[ωB97M-V//ωB97X-D3(BJ)] the gas-phase protolysis HfF4 + HBr → HfBrF3 + HF (remark: this method missed its lab check on transition metals' reaction enthalpies): reaction enthalpy at 298 K = 25.6 kJ/mol, Gibbs energy of reaction at 100 °C and 1 bar = 22.7 kJ/mol, Gibbs energy of reaction at 200 °C and 1 bar = 22.1 kJ/mol, Gibbs energy of reaction at 300 °C and 1 bar = 21.6 kJ/mol, Gibbs energy of reaction at 400 °C and 1 bar = 21.0 kJ/mol
[CCSD(T) with measured sublimation enthalpies] reaction MoCp2Cl2(g) + 1/2 Si2H6(g) → Mo(s) + 2 CpH(g) + SiCl2(g) + 1/2 H2(g): reaction enthalpy at 298 K = 0.69 eV
[harmonic transition-state theory on RPBE//rev-vdW-DF2] reaction SiH2SiH2* → 2 SiH2* on Ni-terminated δ-Ni2Si(100) (axes b < a < c) precovered with 13.4 Si per nm², cell cross-section 1.05 nm^2 (remark: the surface itself rearranges; the barrier may be too high, as the path starts above the reactants' lowest state; the saddle has no imaginary mode on a rigid slab): log10 of the forward rate constant in s⁻¹ (200 °C) = 1.0, log10 of the forward rate constant in s⁻¹ (300 °C) = 3.0, log10 of the forward rate constant in s⁻¹ (400 °C) = 4.4
[rev-vdW-DF2] SiH3N(CH3)2* → SiH2N(CH3)2* + H* on I-precovered, Si-terminated tetragonal MoSi2(112) (5.6 I/nm²), cell cross-section 1.24 nm^2 (remark: the surface itself rearranges; the layer rearranges into a higher form than its reference, and a lower one may exist; the search may have missed a lower arrangement of the layer): Si-H distance in the transition state (breaking bond) = 1.62 Å, magnitude of the transition state's imaginary frequency (rigid slab) = 114 cm-1, net Bader charge on the adsorbate in the transition state = -0.17 e, zero-point correction to the forward barrier = -0.05 eV